First-principles data

According to HSE06 ΔSCF, an As atom (bonded to 4 Ga at 2.45 to 2.46 Å; 9.2 Å into the GaAs from the interface) in a stack of pseudomorphic Al0.25Ga0.75As/GaAs(001) (remark: atoms' shifts narrowly missed their lab check; one small model of the interface; the alloy is an ordered stand-in) has a ΔE_B(As 3d) referenced to the average line position inside the GaAs of 0.00 eV.

According to HSE06 ΔSCF, an As atom (bonded to 2 Ga at 2.46 Å and 1 In at 2.67 Å; 2.5 Å from the defect's centre; 0.5 Å into the In0.5Ga0.5As from the interface) at a Ga dangling bond (backed by three As) (charge +1; 1.3 Å into the In0.5Ga0.5As from the interface) in a stack of Al2O3/In0.5Ga0.5As(110) interface (remark: atoms' shifts narrowly missed their lab check; one small model of the interface; the alloy is an ordered stand-in) has an As 3d core-level shift (CLS) referenced to the same atom in the defect-free cell of 0.57 eV.

According to r2SCAN ΔSCF, arsenic replacing aluminum (AsAl) in wurtzite AlN (charge 0, atom: As with 3 N at 1.93 to 1.94 Å, part of the defect) (remark: such values missed their lab check) has a ΔE_B(As 3d) relative to As_Al (q = +2) of -2.63 eV, an initial-state contribution to the As 3d core-level shift relative to substitutional As on the Al site in charge state +2 of -2.83 eV and a final-state relaxation contribution to the As 3d BE shift (reference: As on the Al sublattice at charge +2) of 0.20 eV.

At the HSE06 ΔSCF on r2SCAN geometries level, a vacancy of In next to interstitial H in CuAu-I ordered InGaAs2 (P-4m2) (In and Ga in alternate (001) planes (the real alloy is mostly random), charge -2, atom: As with 1 H at 1.51 Å, 2 Ga at 2.49 Å and 1 In at 2.64 Å, 1.5 Å from the defect) (remark: such values missed their lab check; one k-point can split like atoms by about 0.3 eV) shows an As 3d core-level shift relative to the perfect crystal of 0.00 eV.

According to HSE06 ΔSCF, an As atom (bonded to 1 Al at 2.41 Å and 2 Ga at 2.42 to 2.43 Å; 0.7 Å into the GaAs from the interface) in a stack of Al2O3 on GaAs(001) (As-term.) (remark: atoms' shifts narrowly missed their lab check; one small model of the interface) has a ΔE_B(As 3d) referenced to the average line position inside the GaAs of -0.59 eV.

According to r2SCAN ΔSCF on HSE06 geometries, an As atom (bonded to 2 Ga at 2.49 Å and 2 In at 2.62 Å; 9.6 Å into the In0.5Ga0.5As from the interface) in a stack of pseudomorphic In0.5Ga0.5As/InP(001) (remark: atoms' shifts narrowly missed their lab check; one small model of the interface; the alloy is an ordered stand-in) has a ΔE_B(As 3d) referenced to the average line position inside the In0.5Ga0.5As of 0.00 eV.

According to r2SCAN ΔSCF, the nitrogen-arsenic pair (NAs–AsGa) in ZB GaAs (charge 0, atom: As with 3 As at 2.49 Å and 1 N at 3.00 Å, part of the defect) (remark: such values missed their lab check; one k-point can split like atoms by about 0.3 eV) has an As 3d core-level shift relative to the perfect crystal of 1.01 eV, an As 3d initial-state CLS vs. defect-free bulk of 1.07 eV and a final-state contribution to the As 3d core-level shift relative to the perfect crystal of -0.06 eV.

According to HSE06 ΔSCF on r2SCAN geometries, the fluorine-arsenic pair (F_i–As_Si) in alpha-quartz SiO2 (P3221) (charge 0, atom: As with 4 O at 1.71 to 1.76 Å and 1 F at 1.77 Å, part of the defect) (remark: such values missed their lab check) has a ΔE_B(As 3d) relative to As_Si (q = +1) of -1.69 eV.

At the PBEsol ΔSCF on r2SCAN geometries level, antimony replacing boron (SbB) in cubic BAs (charge 0, atom: As with 3 B at 2.03 to 2.05 Å and 1 Sb at 2.51 Å, 2.5 Å from the defect) (remark: such values missed their lab check; less sure, as charge may have moved towards the hole) shows an As 3d core-level shift relative to the perfect crystal of -0.12 eV.

According to PBEsol ΔSCF on r2SCAN geometries, As on Si's site next to interstitial C in diamond cubic Si (Fd-3m) (charge -1, atom: As with 1 C at 1.88 Å and 3 Si at 2.33 to 2.74 Å, part of the defect) (remark: such values missed their lab check; one k-point can split like atoms by about 0.3 eV) has a ΔE_B(As 3d) relative to As_Si (q = +1) of -1.59 eV.

At the PBEsol ΔSCF on r2SCAN geometries level, the nitrogen-arsenic pair (NO–AsGe) in rutile GeO2 (charge 0, atom: As with 1 N at 1.78 Å and 5 O at 1.85 to 1.90 Å, part of the defect) (remark: such values missed their lab check) shows a ΔE_B(As 3d) relative to As_Ge (q = +1) of -0.82 eV.

According to HSE06 ΔSCF, an As atom (bonded to 4 Ga at 2.45 to 2.46 Å; 7.0 Å into the GaAs from the interface) in a stack of HfO2/GaAs(110) interface (remark: atoms' shifts narrowly missed their lab check; one small model of the interface) has a ΔE_B(As 3d) referenced to the average line position inside the GaAs of 0.02 eV.